harmonic transition-state theory on r²SCAN+rVV10//rev-vdW-DF2 run on SiHI₃* → SiI₃* + H* on the Si-terminated TaSi₂(101̄2) surface (remark: the same calculation in rev-vdW-DF2 missed its lab check on barriers) finished: log10 of the rate constant of the forward reaction in s⁻¹ at 200 °C = 11.2, log10 of the rate constant of the forward reaction in s⁻¹ at 300 °C = 11.5, log10 of the rate constant of the forward reaction in s⁻¹ at 400 °C = 11.7, 300 °C reverse rate constant per site at unit coverages, log10(k/s⁻¹) = 0.5, log10 of the reactive sticking coefficient at 300 °C = -0.6
harmonic transition-state theory on r²SCAN+rVV10//rev-vdW-DF2 run on SiHI₂* → SiI₂* + H* on Mo(111) (remark: the same calculation in rev-vdW-DF2 missed its lab check on barriers; the path may rise further; only an estimate, as no saddle converged; further bonds break past the saddle) finished: log10 of the rate constant of the forward reaction in s⁻¹ at 200 °C = 12.2, log10 of the rate constant of the forward reaction in s⁻¹ at 300 °C = 12.2, log10 of the rate constant of the forward reaction in s⁻¹ at 400 °C = 12.2, 300 °C reverse rate constant per site at unit coverages, log10(k/s⁻¹) = 8.2